Computed values

We ran r²SCAN + spin-orbit coupling on holes in Ba2OsH6 (Fm-3m) and found that its thermoelectric power at 300 K and a carrier density of 1e+18 cm⁻³ is 663 μV K⁻¹, its thermoelectric power at 300 K and a carrier density of 1e+19 cm⁻³ is 465 μV K⁻¹, its thermoelectric power at 300 K and a carrier density of 1e+20 cm⁻³ is 270 μV K⁻¹ and its thermoelectric power at 300 K and a carrier density of 1e+21 cm⁻³ is 100 μV K⁻¹. We ran r2SCAN on Cu2Al6O5(BO3)4 (Cm) (at 600 kelvin) and found that its 50% thermal conductivity accumulation frequency at 100 nm grain size is 129 1/cm and its 90% thermal conductivity accumulation frequency at 100 nm grain size is 548 1/cm.